Computed values

Q: What does DFT-PBE give for tetragonal Hg3S2Se(100) surface (I-4m2) (4.2 Å thick film) (remark: doubtful: it includes the strain energy of another functional's geometry)?
A: The surface energy is 0.2 J/m2.

Task: estimate the DFT-PBEsol result for cubic RuCoNiAl(110) surface (F-43m) (6.1 Å thick film).
Answer: surface energy 2.4 J/m2